Simulation summary

* gas-phase ion-pair formation e⁻ + SiCl3(OPh) → SiCl3⁻ + OPh⁺ + e⁻: ωB97M-V//ωB97X-D3(BJ) (remark: not checked against measurements) thermodynamic threshold energy at 0 K 9.78 eV
* amorphous multicomponent oxide with In, Ga and Zn cations in a mole ratio of 4:2:3, In atom (neighbours O at 2.12, 2.12, 2.22, 2.23 and 2.41 Å; H at 1.78 Å; nearest metal Ga at 3.33 Å; 1.78 Å from the defect) at an O vacancy holding two H (charge 0; as two H on metals; the missing O was bonded to 3 In; nearest metals In at 2.0 Å, In at 2.2 Å, In at 2.3 Å, Ga at 3.0 Å and Zn at 3.1 Å): HSE06 ΔSCF on r²SCAN geometries (remark: not checked against measurements; a learned potential made the glass) In 3d core-level binding energy shift relative to the In average in the defect-free film 0.00 eV
* alpha-Al2O3 [R-3c], interstitial Au, charge +1, atom: O with 3 Al at 1.77 to 1.87 Å, 1 Au at 2.03 Å and 1 O at 2.29 Å, 2.0 Å from the defect: PBEsol ΔSCF on r²SCAN geometries (remark: such values missed their lab check) O 1s core-level shift relative to the perfect crystal -0.33 eV
* the reaction cyclo[CCCH2CH2CH(O)CHCH2CH2]* + O* → cyclo[CCCH2CH2CCH(O)CH2CH2]* + OH* on Ir(211): harmonic transition-state theory on r²SCAN+rVV10//rev-vdW-DF2 (remark: the same calculation in rev-vdW-DF2 missed its lab check on barriers; a lower path, on which other bonds change too, may exist; a much lower path may exist) log10 k$_{fwd}$ (s⁻¹ per site, unit coverages) at 200 °C -12.5, log10 k$_{fwd}$ (s⁻¹ per site, unit coverages) at 300 °C -8.0, log10 k$_{fwd}$ (s⁻¹ per site, unit coverages) at 400 °C -4.8, log10 of the site-normalized backward rate constant in s⁻¹ at unit coverages, 300 °C -7.5
* the gas-phase addition OsO4 + H2 → OsO2(OH)2: ωB97M-V//ωB97X-D3(BJ) (remark: not checked against measurements) Δ‡H at 298 K (singlet PES, referenced to separated reactants) 100.1 kJ mol⁻¹
* 4H-carborundum [P6$_{3}$mc], Fe at an interstitial site, 4H, neutral charge state, 2 unpaired electrons: r2SCAN (remark: rough, as an atom is too loosely held to be harmonic) Fe–Si stretching force constant for the 5th to 6th nearest Si atoms 5.4 eV/Å²
* InGaZnO$_{4}$ in the amorphous state, Ga atom (bonded to 4 O; 3.63 Å from the defect) at interstitial H (charge -1; as a hydroxyl; nearest metals Zn at 2.3 Å, In at 2.4 Å, Zn at 2.4 Å, Zn at 2.5 Å and Zn at 2.8 Å): r2SCAN (remark: not checked against measurements; a learned potential made the glass; it may ionize in a larger cell; metals trap two of the electrons, and in HSE06 such forms are almost never as stable as charge +1; includes a lasting rearrangement of the glass; without the cell's charged background, about 0.2 eV higher per unit of positive charge; with the core hole its sign may differ) Ga 1s BE shift (initial state only) vs. mean Ga BE of the defect-free film -0.09 eV, ΔE$_{B}$(Ga 1s, initial state) with respect to the same site in the defect-free cell 0.07 eV
* amorphous In-Ga-Zn oxide (In:Ga:Zn = 1:3:6), nearest metal to an H on metal at an O vacancy holding two H (charge +2): HSE06 ΔSCF on r²SCAN geometries (remark: not checked against measurements; a learned potential made the glass; some sites aren't minima in HSE06; some sites include a lasting rearrangement of the glass) 1σ scatter in ΔE$_{B}$(Ga 2p) over 4 sites where the atom is Ga 0.26 eV
* AlN (aluminium nitride), N-site O paired with a missing Al atom, most favourable atomic arrangement for each defect charge: DD-r²SCAN (remark: not checked against measurements) relaxation volume at charge -2, Fermi level at the top of the valence band 3.5 Å3, V$_{rel}$ (q = -2, E$_{F}$ = CBM) -10.6 Å3, dΔE_f/dε for (001) in-plane biaxial strain (positive in tension), q = -2, ε$_{F}$ = 0 at the VBM -340 meV/%, dE_f/dε for uniaxial stress ∥ [100] (ε > 0 in tension, q = -2, E$_{F}$ = E$_{VBM}$, min. over orientations) -127 meV/%, formation energy change per unit tensile strain under [100] uniaxial stress, highest value over orientations, q = -2, E$_{F}$ at the valence band maximum -109 meV/%
* reaction Ti(N(CH3)2)2Cl* + AlH(CH3)2Cl* → TiH(N(CH3)2)2Cl* + Al(CH3)2Cl* on Al-terminated γ-TiAl(110): harmonic transition-state theory on RPBE//rev-vdW-DF2 (remark: a bond is so stretched that an adsorbate may be little more than its pieces; the barrier may be far too high, as the path may not begin at the reactant's lowest pose) log10 k$_{fwd}$ (s⁻¹ per site, unit coverages) at 200 °C 2.1, log10 k$_{fwd}$ (s⁻¹ per site, unit coverages) at 300 °C 3.9, log10 k$_{fwd}$ (s⁻¹ per site, unit coverages) at 400 °C 5.1
* splitting of adsorbed SiClF$_{2}$ into adsorbed SiClF and one fluorine adatom on the silicon-terminated (10-11) plane of hexagonal MoSi$_{2}$: harmonic transition-state theory on r²SCAN+rVV10//rev-vdW-DF2 (remark: the same calculation in rev-vdW-DF2 missed its lab check on barriers) log10(k$_{f}$/s⁻¹) at 200 °C 12.2, log10(k$_{f}$/s⁻¹) at 300 °C 12.2, log10(k$_{f}$/s⁻¹) at 400 °C 12.2, log10 of the site-normalized backward rate constant in s⁻¹ at unit coverages, 300 °C 10.8
* gas-phase reaction e + FeOBr → FeO + Br⁺ + 2e: CCSD(T)//ωB97X-D3(BJ) (remark: not checked against measurements; some of this molecule's thresholds have a large triples correction) thermodynamic threshold energy at 0 K 15.28 eV
* GaN(0001), with three F for every four top Ga atoms, reaction Ga(CH3)2* + F* + Al(CH3)3(g) → Ga(CH3)3* + AlF(CH3)2(g) at a top Ga atom (originally bonded to 3 N and 3 F), periodic surface cell, 1.40 nm² in area: r²SCAN+rVV10 (remark: not checked against measurements; a state may be metastable; the polar slab has an unscreened field) energy change on ligand uptake -0.32 eV
* bare monoclinic HfO2(001), surface Hf atom (bonded to 6 O, and to C of the adsorbate; 0.8 Å below the adsorbate-free surface's top heavy atom) beside reacted AlMe3 (split into C2H6Al (on Hf and O) and CH3 (on Hf)), coverage 0.95 per nm²: r²SCAN ΔSCF on r²SCAN+rVV10 geometries (remark: its lab check passed, but had no case like this; the surface is metastable, as it has a lower form; other products may be lower; less sure for a transition metal in a compound) Hf 4f7/2 chemical shift referenced to the substrate's own Hf 4f7/2 line 0.06 eV, initial-state contribution to the Hf 4f7/2 core-level shift relative to the substrate peak 0.03 eV, final-state contribution to the Hf 4f7/2 core-level shift relative to the substrate peak 0.03 eV
* Y in place of Hf paired with a vacancy of O at the 180° domain wall on (010) in polar orthorhombic (Pca21) HfO2, with the tetragonal pattern reversed and the polar layers in register, which is locally Pbca, charge +1, defect at (0, 0, 0) and (0.25, -0.25, 0.25) of the non-polar parent's cell, 3-fold O site, one defect per 53 Å² of wall, wall moving with oxygen staying in its cation tetrahedron: r²SCAN+rVV10 (remark: not checked against measurements) clean-wall barrier for an equal wall area 2.124 eV
* polar orthorhombic (Pca21) HfO2 with Ti on 6.25% of the cation sites, (111) film at +2% biaxial strain, one quasi-random Hf30Ti2O64 cell, single domain, axis 1 the long one and 3 along the polarization as counted from fluorite: PBEsol (remark: not checked against measurements) elastic stiffness coefficient c44 (Voigt notation) 81 GPa, elastic stiffness coefficient c55 (Voigt notation) 55 GPa, elastic stiffness coefficient c66 (Voigt notation) 107 GPa